Simulation summary

optPBE-vdW predicts that orthorhombic SrCuO<sub>2</sub> (remark: doubtful: a missing or small moment may come from starting with too little spin, or none) has a density of states within about 0.2 eV of the Fermi level of 0.183 states/eV per atom.